Computed values

- (C2H6SBr)2(TeBr6) in P21/c: r2SCAN+D4 D_calc 2.85 g/cm^3, E_hull (compound itself excluded from the hull) 20 meV per atom
- GdRuSi in P4/nmm: r2SCAN meta-GGA D_calc 8.08 g/cm^3, E_hull (compound itself excluded from the hull) -43 meV per atom, cohesion energy 5.85 eV/atom, electronic DOS g(EF) 0.48 per eV per atom
- CoZn in Fd-3m: r2SCAN meta-GGA D_calc 8.48 g/cm^3, cohesion energy 3.06 eV/atom, electronic DOS g(EF) 0.443 per eV per atom
- LiPd2F6 in P42nm: r2SCAN meta-GGA D_calc 4.88 g/cm^3, cohesion energy 3.50 eV/atom